Simulation summary

When CaGa2Te4 (I422) is calculated with HSE06 hybrid DFT, the theoretical band gap Eg is 0.75 eV.
When TlFe(PO4)2 (I-4m2) is calculated with HSE06 hybrid DFT, the theoretical band gap Eg is 3.37 eV.